When trigonal NbPt3Se6Te2 (space group P3m1) is calculated with r2SCAN+D3(BJ) (remark: doubtful), the lattice constant c is 22.20 Å.
We ran mBEEF on orthorhombic MoNbS4 (space group Pmmn) (remark: doubtful: it includes the strain energy of another functional's geometry) and found that its formation energy is -0.94 eV per atom.
We ran r2SCAN meta-GGA on tetragonal Zn2SnSe4 (space group I-42m) and found that its volume is 25.7 Å³ per atom.
When tetragonal MgPdRuGe2 (space group I-4m2) is calculated with r2SCAN meta-GGA, the formation energy is -0.31 eV per atom.
When tetragonal PtFe6Ni7 (space group P4/mmm) is calculated with HLE17, the density of states within about 0.4 eV of the Fermi level is 0.756 states/eV per atom, the spin polarisation near the Fermi level is -67.28 % and the largest spin moment on one atom is 2.889 μB.
We ran DFT (PBEsol) on trigonal BaMn2F6 (space group P-31m) and found that its magnetic moment is 1.11 μB per atom.
We ran r2SCAN meta-GGA on monoclinic VTeS (space group P2/m) (spins alternating (001) planes) and found that its computed band gap is 0.00 eV.
When tetragonal BaCdAsF (space group P4/nmm) is calculated with HSE06 hybrid DFT, the electron effective mass is 0.25 electron masses.